Calculated properties

Formula	Space group	Method	Remark	ΔH_mix relative to Hf3Pt (Pm-3n) and Hf3Ir (Pm-3n) [meV/atom]
PtIrHf6	Pm-3	vdW-DF-cx	doubtful: it includes the strain energy of another functional's geometry	2.516